We ran DD-PBE0 on HSE06 geometries on substitutional S on the O site in m-HfO2 (charge -1, spin 1/2, on the O site with 3 Hf at a mean 2.08 Å, about C1 symmetry, nucleus: Hf with 7 O at 2.06 to 2.27 Å, 3.13 Å from the atom with the most spin) (remark: hardly checked against measurements for such a metal; the orbital term is left out, and may be large; the isotropic part lacks core polarization) and found that its isotropic ¹⁷⁷Hf hyperfine coupling a is -21.2 MHz and its axial ¹⁷⁷Hf hyperfine coupling b (A∥ = a + 2b) is 6.14 MHz.